{"compound": "Sr3ScP3", "space_group": "P21/c", "system": "interstitial Sc", "method": "r2SCAN+rVV10 with HSE06 band edges", "remark": "further charges may be stable", "unpaired electrons (charge +3)": 0.00, "unpaired electrons (charge +2)": 1, "unpaired electrons (charge +1)": 0.00}
{"compound": "YAP (YAlO3)", "system": "O-site F, site 8d at 0.21 0.54 0.71", "method": "r2SCAN with HSE06 band edges", "unpaired electrons (charge +1)": 0.00, "unpaired electrons (charge 0)": 1, "unpaired electrons (charge -1)": 0.00}
{"compound": "PbIBr", "space_group": "Pnma", "system": "I-site O", "method": "r2SCAN+rVV10 with HSE06 band edges", "remark": "further charges may be stable", "unpaired electrons (charge 0)": 1, "unpaired electrons (charge -1)": 0.00}
{"compound": "La2GeI2", "space_group": "R-3m", "system": "La-site vanadium", "method": "r2SCAN+rVV10 with HSE06 band edges", "remark": "further charges may be stable", "unpaired electrons (charge +2)": 0.00, "unpaired electrons (charge +1)": 1, "unpaired electrons (charge 0)": 2, "unpaired electrons (charge -1)": 3}
{"compound": "AgZnInSe3", "space_group": "Cm", "system": "In-site Sn", "method": "r2SCAN+rVV10 with HSE06 band edges", "unpaired electrons (charge +1)": 0.00, "unpaired electrons (charge 0)": 1}
{"compound": "ordered Ga0.25Al0.75N", "space_group": "Pmn21", "system": "Al self-interstitial", "method": "r2SCAN with HSE06 band edges", "remark": "further charges may be stable", "unpaired electrons (charge +3)": 0.00, "unpaired electrons (charge +1)": 0.00, "unpaired electrons (charge 0)": 1, "unpaired electrons (charge -1)": 0.00}
{"compound": "CuCdGaS3", "space_group": "Cm", "system": "vacant Cd site", "method": "r2SCAN with HSE06 band edges", "remark": "further charges may be stable", "unpaired electrons (charge 0)": 0.00, "unpaired electrons (charge -1)": 1, "unpaired electrons (charge -2)": 0.00}
{"compound": "Sr3AlAs3", "space_group": "Cmce", "system": "Sr-site La, site 16g at 0.18 0.19 0.87", "method": "r2SCAN+rVV10 with HSE06 band edges", "remark": "further charges may be stable", "unpaired electrons (charge +1)": 0.00, "unpaired electrons (charge 0)": 1}
{"compound": "Li3AlN2", "space_group": "Ia-3", "system": "Fe on Li's site", "method": "r2SCAN with HSE06 band edges", "unpaired electrons (charge +2)": 5, "unpaired electrons (charge +1)": 4, "unpaired electrons (charge 0)": 3}
{"compound": "hexagonal CdS", "system": "S-site N", "method": "r2SCAN+rVV10 with HSE06 band edges", "unpaired electrons (charge +2)": 1, "unpaired electrons (charge +1)": 0.00, "unpaired electrons (charge 0)": 1, "unpaired electrons (charge -1)": 0.00}
{"compound": "BaWO4-II", "system": "O-site F, site 4e at 0.14 0.75 0.71", "method": "r2SCAN with HSE06 band edges", "remark": "further charges may be stable", "unpaired electrons (charge +1)": 0.00, "unpaired electrons (charge 0)": 1}
{"compound": "hexagonal MoTe2", "system": "vacant Te site", "method": "r2SCAN+rVV10 with HSE06 band edges", "unpaired electrons (charge 0)": 0.00, "unpaired electrons (charge -1)": 1}
{"compound": "rhombohedral Sb2Te3", "space_group": "R-3m", "system": "interstitial Mo", "method": "r2SCAN+rVV10 with HSE06 band edges", "remark": "further charges may be stable", "unpaired electrons (charge +2)": 2}
{"compound": "Mg6GeO8", "space_group": "Fm-3m", "system": "O vacancy, site 24e at 0.23 0 0", "method": "r2SCAN with HSE06 band edges", "remark": "further charges may be stable", "unpaired electrons (charge +2)": 0.00, "unpaired electrons (charge +1)": 1, "unpaired electrons (charge 0)": 0.00}
{"compound": "cubic KY3F10", "system": "Y-site Hf", "method": "r2SCAN with HSE06 band edges", "unpaired electrons (charge +1)": 0.00, "unpaired electrons (charge 0)": 1, "unpaired electrons (charge -1)": 0.00}
{"compound": "YZnPO", "space_group": "R-3m", "system": "vacant O site", "method": "r2SCAN with HSE06 band edges", "remark": "further charges may be stable", "unpaired electrons (charge +2)": 0.00, "unpaired electrons (charge +1)": 1, "unpaired electrons (charge 0)": 0.00}
{"compound": "Rb2Li14Pb3O14", "space_group": "Immm", "system": "vacant Pb site, site 4i at 0 0 0.23", "method": "r2SCAN with HSE06 band edges", "unpaired electrons (charge -3)": 1}
{"compound": "4H-SiC", "system": "C-site Sc, site 2b at 1/3 2/3 0.44", "method": "r2SCAN with HSE06 band edges", "remark": "further charges may be stable", "unpaired electrons (charge +3)": 2, "unpaired electrons (charge +2)": 1, "unpaired electrons (charge +1)": 0.00, "unpaired electrons (charge 0)": 1}
{"compound": "Sc2S3", "space_group": "Fddd", "system": "Sc-site Mn, site 16g at 0.12 0.12 0.04", "method": "r2SCAN with HSE06 band edges", "unpaired electrons (charge +1)": 3, "unpaired electrons (charge 0)": 4, "unpaired electrons (charge -1)": 5}
{"compound": "NaZnPO4", "space_group": "P21/c", "system": "Na antisite on the Zn site", "method": "r2SCAN with HSE06 band edges", "remark": "further charges may be stable", "unpaired electrons (charge 0)": 1, "unpaired electrons (charge -1)": 0.00}
{"compound": "Pb2B2O5", "space_group": "P1", "system": "O-site Cl, site 1a at 0.9 0.43 0.41", "method": "r2SCAN with HSE06 band edges", "unpaired electrons (charge +1)": 0.00, "unpaired electrons (charge 0)": 1, "unpaired electrons (charge -1)": 0.00}
{"compound": "La2TiO5", "space_group": "Pnma", "system": "Mg on La's site, site 4c at 0.1 0.25 0.22", "method": "r2SCAN with HSE06 band edges", "remark": "further charges may be stable", "unpaired electrons (charge +2)": 1, "unpaired electrons (charge 0)": 1, "unpaired electrons (charge -1)": 0.00}
{"compound": "ordered CdSe0.5S0.5", "space_group": "P-4m2", "system": "Se self-interstitial", "method": "r2SCAN+rVV10 with HSE06 band edges", "unpaired electrons (charge +2)": 0.00, "unpaired electrons (charge +1)": 1, "unpaired electrons (charge 0)": 0.00}
{"compound": "zinc-blende BeSe", "space_group": "F-43m", "system": "F on Se's site", "method": "r2SCAN with HSE06 band edges", "unpaired electrons (charge +1)": 0.00, "unpaired electrons (charge 0)": 1, "unpaired electrons (charge -1)": 0.00}
{"compound": "Bi2P4O13", "space_group": "C2/c", "system": "O vacancy, site 8f at 0.11 0.49 0.39", "method": "r2SCAN with HSE06 band edges", "unpaired electrons (charge +2)": 0.00, "unpaired electrons (charge 0)": 0.00, "unpaired electrons (charge -1)": 1, "unpaired electrons (charge -2)": 0.00}
{"compound": "Cu2ZnSiTe3S", "space_group": "Cm", "system": "vacant Zn site", "method": "r2SCAN with HSE06 band edges", "remark": "further charges may be stable", "unpaired electrons (charge -1)": 1, "unpaired electrons (charge -2)": 0.00}
{"compound": "PdGeO4", "space_group": "C2/m", "system": "O-site Cl, site 4i at 0.11 0 0.38", "method": "r2SCAN+rVV10 with HSE06 band edges", "remark": "further charges may be stable", "unpaired electrons (charge +1)": 0.00, "unpaired electrons (charge 0)": 1}
{"compound": "Ba4Ti3O10", "space_group": "Fmm2", "system": "O-site N, site 8d at 0.24 0 0.27", "method": "r2SCAN with HSE06 band edges", "unpaired electrons (charge +1)": 2, "unpaired electrons (charge 0)": 1, "unpaired electrons (charge -1)": 0.00}
{"compound": "YAlTeO6", "space_group": "P-31c", "system": "Sb on Te's site", "method": "r2SCAN with HSE06 band edges", "remark": "further charges may be stable", "unpaired electrons (charge 0)": 1, "unpaired electrons (charge -1)": 0.00}
{"compound": "Bi3InMo2O12", "space_group": "C2/c", "system": "In antisite on the Bi site, site 4e at 0 0.16 0.25", "method": "r2SCAN with HSE06 band edges", "unpaired electrons (charge +4)": 2, "unpaired electrons (charge +3)": 1, "unpaired electrons (charge +2)": 0.00, "unpaired electrons (charge 0)": 0.00, "unpaired electrons (charge -1)": 1, "unpaired electrons (charge -2)": 0.00}
{"compound": "gamma-Ge3N4", "system": "N-site C", "method": "r2SCAN with HSE06 band edges", "unpaired electrons (charge +1)": 2, "unpaired electrons (charge 0)": 1, "unpaired electrons (charge -1)": 0.00}
{"compound": "alpha-TeO2", "system": "Li interstitial", "method": "r2SCAN with HSE06 band edges", "unpaired electrons (charge +1)": 0.00, "unpaired electrons (charge 0)": 1}